compound, system, method, remark, result
gaseous Mo(CO)4(OH2), name: aquatetracarbonylmolybdenum, G0W0@ωB97X-D3(BJ)//ωB97X-D3(BJ), not checked against measurements, "ionization energy of occupied level 7, counted from the highest, degenerate levels grouped 14.7 eV; ionization energy of occupied level 8, counted from the highest, degenerate levels grouped 14.9 eV; ionization energy of occupied level 9, counted from the highest, degenerate levels grouped 15.4 eV; ionization energy of occupied level 10, counted from the highest, degenerate levels grouped 17.4 eV; ionization energy of occupied level 11, counted from the highest, degenerate levels grouped 17.7 eV; ionization energy of occupied level 12, counted from the highest, degenerate levels grouped 18.3 eV"
gaseous W(NtBu)(NMe2), name: (tert-butylimido)(dimethylamido)tungsten, G0W0@ωB97X-D3(BJ)//ωB97X-D3(BJ), not checked against measurements; a ground state's spin is unsure, "ionization energy of occupied level 7, counted from the highest, degenerate levels grouped 9.1 eV; ionization energy of occupied level 8, counted from the highest, degenerate levels grouped 9.5 eV; ionization energy of occupied level 9, counted from the highest, degenerate levels grouped 9.8 eV; ionization energy of occupied level 10, counted from the highest, degenerate levels grouped 11.4 eV; ionization energy of occupied level 11, counted from the highest, degenerate levels grouped 11.9 eV; ionization energy of occupied level 12, counted from the highest, degenerate levels grouped 11.9 eV"
gaseous ZrMeCl3, name: trichloro(methyl)zirconium, G0W0@ωB97X-D3(BJ)//ωB97X-D3(BJ), not checked against measurements, "ionization energy of occupied level 7, counted from the highest, degenerate levels grouped 14.6 eV; ionization energy of occupied level 8, counted from the highest, degenerate levels grouped 22.2 eV; ionization energy of occupied level 9, counted from the highest, degenerate levels grouped 24.6 eV; ionization energy of occupied level 10, counted from the highest, degenerate levels grouped 38.4 eV"
gaseous ScCl3(OMe2), name: trichloro(dimethyl ether)scandium, G0W0@ωB97X-D3(BJ)//ωB97X-D3(BJ), not checked against measurements, "ionization energy of occupied level 7, counted from the highest, degenerate levels grouped 14.7 eV; ionization energy of occupied level 8, counted from the highest, degenerate levels grouped 15.4 eV; ionization energy of occupied level 9, counted from the highest, degenerate levels grouped 15.9 eV; ionization energy of occupied level 10, counted from the highest, degenerate levels grouped 18.1 eV; ionization energy of occupied level 11, counted from the highest, degenerate levels grouped 18.3 eV; ionization energy of occupied level 12, counted from the highest, degenerate levels grouped 23.1 eV"
gaseous BH2(NHMe), name: (methylamino)borane, G0W0@ωB97X-D3(BJ)//ωB97X-D3(BJ), -, "ionization energy of occupied level 7, counted from the highest, degenerate levels grouped 18.3 eV"
gaseous Zn(O2CH), name: (formato)zinc, G0W0@ωB97X-D3(BJ)//ωB97X-D3(BJ), not checked against measurements, "ionization energy of occupied level 7, counted from the highest, degenerate levels grouped 15.2 eV; ionization energy of occupied level 8, counted from the highest, degenerate levels grouped 15.8 eV; ionization energy of occupied level 9, counted from the highest, degenerate levels grouped 16.7 eV; ionization energy of occupied level 10, counted from the highest, degenerate levels grouped 17.8 eV; ionization energy of occupied level 11, counted from the highest, degenerate levels grouped 17.8 eV; ionization energy of occupied level 12, counted from the highest, degenerate levels grouped 17.9 eV"
gaseous InMe(OAc), name: (acetato)(methyl)indium, G0W0@ωB97X-D3(BJ)//ωB97X-D3(BJ), not checked against measurements, "ionization energy of occupied level 7, counted from the highest, degenerate levels grouped 13.1 eV; ionization energy of occupied level 8, counted from the highest, degenerate levels grouped 13.7 eV; ionization energy of occupied level 9, counted from the highest, degenerate levels grouped 14.2 eV; ionization energy of occupied level 10, counted from the highest, degenerate levels grouped 14.4 eV; ionization energy of occupied level 11, counted from the highest, degenerate levels grouped 15.9 eV; ionization energy of occupied level 12, counted from the highest, degenerate levels grouped 16.0 eV"
gaseous InMe(nBu), name: butyl(methyl)indium, G0W0@ωB97X-D3(BJ)//ωB97X-D3(BJ), not checked against measurements, "ionization energy of occupied level 7, counted from the highest, degenerate levels grouped 13.1 eV; ionization energy of occupied level 8, counted from the highest, degenerate levels grouped 13.5 eV; ionization energy of occupied level 9, counted from the highest, degenerate levels grouped 13.7 eV; ionization energy of occupied level 10, counted from the highest, degenerate levels grouped 14.5 eV; ionization energy of occupied level 11, counted from the highest, degenerate levels grouped 15.6 eV; ionization energy of occupied level 12, counted from the highest, degenerate levels grouped 15.8 eV"
gaseous Si(nBu)F2, name: butyldifluorosilicon, G0W0@ωB97X-D3(BJ)//ωB97X-D3(BJ), not checked against measurements, "ionization energy of occupied level 7, counted from the highest, degenerate levels grouped 13.6 eV; ionization energy of occupied level 8, counted from the highest, degenerate levels grouped 14.5 eV; ionization energy of occupied level 9, counted from the highest, degenerate levels grouped 15.2 eV; ionization energy of occupied level 10, counted from the highest, degenerate levels grouped 15.3 eV; ionization energy of occupied level 11, counted from the highest, degenerate levels grouped 15.4 eV; ionization energy of occupied level 12, counted from the highest, degenerate levels grouped 15.4 eV"
gaseous NbO(OMe)3, name: trimethoxooxoniobium, G0W0@ωB97X-D3(BJ)//ωB97X-D3(BJ), not checked against measurements, "ionization energy of occupied level 7, counted from the highest, degenerate levels grouped 15.6 eV; ionization energy of occupied level 8, counted from the highest, degenerate levels grouped 15.7 eV; ionization energy of occupied level 9, counted from the highest, degenerate levels grouped 15.9 eV; ionization energy of occupied level 10, counted from the highest, degenerate levels grouped 22.1 eV; ionization energy of occupied level 11, counted from the highest, degenerate levels grouped 26.3 eV; ionization energy of occupied level 12, counted from the highest, degenerate levels grouped 30.4 eV"
gaseous Me2NNH2, "name: 1,1-dimethylhydrazine", G0W0@ωB97X-D3(BJ)//ωB97X-D3(BJ), -, "ionization energy of occupied level 7, counted from the highest, degenerate levels grouped 15.7 eV; ionization energy of occupied level 8, counted from the highest, degenerate levels grouped 16.7 eV; ionization energy of occupied level 9, counted from the highest, degenerate levels grouped 17.3 eV"
gaseous GeMe2(vinyl), name: dimethyl(vinyl)germanium, G0W0@ωB97X-D3(BJ)//ωB97X-D3(BJ), not checked against measurements, "ionization energy of occupied level 7, counted from the highest, degenerate levels grouped 14.0 eV; ionization energy of occupied level 8, counted from the highest, degenerate levels grouped 14.4 eV; ionization energy of occupied level 9, counted from the highest, degenerate levels grouped 15.1 eV; ionization energy of occupied level 10, counted from the highest, degenerate levels grouped 16.1 eV; ionization energy of occupied level 11, counted from the highest, degenerate levels grouped 16.5 eV; ionization energy of occupied level 12, counted from the highest, degenerate levels grouped 19.0 eV"
gaseous Cu(nacnac)(NH3), "name: ammine(N,N'-dimethyl-2,4-pentanediiminato)copper", G0W0@ωB97X-D3(BJ)//ωB97X-D3(BJ), not checked against measurements, "ionization energy of occupied level 7, counted from the highest, degenerate levels grouped 9.8 eV; ionization energy of occupied level 8, counted from the highest, degenerate levels grouped 10.4 eV; ionization energy of occupied level 9, counted from the highest, degenerate levels grouped 10.7 eV; ionization energy of occupied level 10, counted from the highest, degenerate levels grouped 12.0 eV; ionization energy of occupied level 11, counted from the highest, degenerate levels grouped 12.1 eV; ionization energy of occupied level 12, counted from the highest, degenerate levels grouped 13.2 eV"
gaseous Ir(allyl)(CO), name: (allyl)(carbonyl)iridium, G0W0@ωB97X-D3(BJ)//ωB97X-D3(BJ), not checked against measurements, "ionization energy of occupied level 7, counted from the highest, degenerate levels grouped 13.6 eV; ionization energy of occupied level 8, counted from the highest, degenerate levels grouped 14.1 eV; ionization energy of occupied level 9, counted from the highest, degenerate levels grouped 15.0 eV; ionization energy of occupied level 10, counted from the highest, degenerate levels grouped 15.1 eV; ionization energy of occupied level 11, counted from the highest, degenerate levels grouped 15.7 eV; ionization energy of occupied level 12, counted from the highest, degenerate levels grouped 16.8 eV"
gaseous Y(MeCp)3, name: tris(methylcyclopentadienyl)yttrium, G0W0@ωB97X-D3(BJ)//ωB97X-D3(BJ), not checked against measurements, "ionization energy of occupied level 7, counted from the highest, degenerate levels grouped 13.0 eV; ionization energy of occupied level 8, counted from the highest, degenerate levels grouped 13.1 eV; ionization energy of occupied level 9, counted from the highest, degenerate levels grouped 13.3 eV; ionization energy of occupied level 10, counted from the highest, degenerate levels grouped 14.5 eV; ionization energy of occupied level 11, counted from the highest, degenerate levels grouped 16.4 eV; ionization energy of occupied level 12, counted from the highest, degenerate levels grouped 17.2 eV"
gaseous TiMeCl2, name: dichloro(methyl)titanium, G0W0@ωB97X-D3(BJ)//ωB97X-D3(BJ), not checked against measurements, "ionization energy of occupied level 7, counted from the highest, degenerate levels grouped 12.7 eV; ionization energy of occupied level 8, counted from the highest, degenerate levels grouped 13.3 eV; ionization energy of occupied level 9, counted from the highest, degenerate levels grouped 13.4 eV; ionization energy of occupied level 10, counted from the highest, degenerate levels grouped 14.5 eV; ionization energy of occupied level 11, counted from the highest, degenerate levels grouped 22.2 eV; ionization energy of occupied level 12, counted from the highest, degenerate levels grouped 24.4 eV"
gaseous Mo(PhEt)(CO)2, name: dicarbonyl(ethylbenzene)molybdenum, G0W0@ωB97X-D3(BJ)//ωB97X-D3(BJ), not checked against measurements, "ionization energy of occupied level 7, counted from the highest, degenerate levels grouped 13.3 eV; ionization energy of occupied level 8, counted from the highest, degenerate levels grouped 13.5 eV; ionization energy of occupied level 9, counted from the highest, degenerate levels grouped 13.8 eV; ionization energy of occupied level 10, counted from the highest, degenerate levels grouped 14.3 eV; ionization energy of occupied level 11, counted from the highest, degenerate levels grouped 14.6 eV; ionization energy of occupied level 12, counted from the highest, degenerate levels grouped 14.6 eV"
gaseous Mo(MeCp)(CO)2, name: dicarbonyl(methylcyclopentadienyl)molybdenum, G0W0@ωB97X-D3(BJ)//ωB97X-D3(BJ), not checked against measurements, "ionization energy of occupied level 7, counted from the highest, degenerate levels grouped 13.2 eV; ionization energy of occupied level 8, counted from the highest, degenerate levels grouped 13.5 eV; ionization energy of occupied level 9, counted from the highest, degenerate levels grouped 14.0 eV; ionization energy of occupied level 10, counted from the highest, degenerate levels grouped 14.1 eV; ionization energy of occupied level 11, counted from the highest, degenerate levels grouped 14.5 eV; ionization energy of occupied level 12, counted from the highest, degenerate levels grouped 14.6 eV"
gaseous BiMe, name: methylbismuth, G0W0@ωB97X-D3(BJ)//ωB97X-D3(BJ), not checked against measurements, "ionization energy of occupied level 7, counted from the highest, degenerate levels grouped 22.2 eV"
gaseous RuCpH, name: (cyclopentadienyl)hydridoruthenium, G0W0@ωB97X-D3(BJ)//ωB97X-D3(BJ), not checked against measurements, "ionization energy of occupied level 7, counted from the highest, degenerate levels grouped 13.3 eV; ionization energy of occupied level 8, counted from the highest, degenerate levels grouped 13.5 eV; ionization energy of occupied level 9, counted from the highest, degenerate levels grouped 14.4 eV; ionization energy of occupied level 10, counted from the highest, degenerate levels grouped 18.0 eV; ionization energy of occupied level 11, counted from the highest, degenerate levels grouped 18.4 eV; ionization energy of occupied level 12, counted from the highest, degenerate levels grouped 23.0 eV"
gaseous AuCl(CNMe), name: chloro(methyl isocyanide)gold, G0W0@ωB97X-D3(BJ)//ωB97X-D3(BJ), not checked against measurements, "ionization energy of occupied level 7, counted from the highest, degenerate levels grouped 16.9 eV; ionization energy of occupied level 8, counted from the highest, degenerate levels grouped 17.6 eV; ionization energy of occupied level 9, counted from the highest, degenerate levels grouped 19.8 eV; ionization energy of occupied level 10, counted from the highest, degenerate levels grouped 23.1 eV; ionization energy of occupied level 11, counted from the highest, degenerate levels grouped 26.2 eV; ionization energy of occupied level 12, counted from the highest, degenerate levels grouped 31.4 eV"
gaseous VOBr, name: bromooxovanadium, G0W0@ωB97X-D3(BJ)//ωB97X-D3(BJ), not checked against measurements, "ionization energy of occupied level 7, counted from the highest, degenerate levels grouped 12.9 eV; ionization energy of occupied level 8, counted from the highest, degenerate levels grouped 13.3 eV; ionization energy of occupied level 9, counted from the highest, degenerate levels grouped 23.0 eV; ionization energy of occupied level 10, counted from the highest, degenerate levels grouped 28.1 eV"
gaseous RhCp(CO)(PH3), name: carbonyl(cyclopentadienyl)(phosphine)rhodium, G0W0@ωB97X-D3(BJ)//ωB97X-D3(BJ), not checked against measurements, "ionization energy of occupied level 7, counted from the highest, degenerate levels grouped 12.0 eV; ionization energy of occupied level 8, counted from the highest, degenerate levels grouped 13.2 eV; ionization energy of occupied level 9, counted from the highest, degenerate levels grouped 13.9 eV; ionization energy of occupied level 10, counted from the highest, degenerate levels grouped 14.0 eV; ionization energy of occupied level 11, counted from the highest, degenerate levels grouped 14.1 eV; ionization energy of occupied level 12, counted from the highest, degenerate levels grouped 14.9 eV"
gaseous Ga(NH3), name: amminegallium, G0W0@ωB97X-D3(BJ)//ωB97X-D3(BJ), not checked against measurements, "ionization energy of occupied level 7, counted from the highest, degenerate levels grouped 25.0 eV; ionization energy of occupied level 8, counted from the highest, degenerate levels grouped 28.7 eV"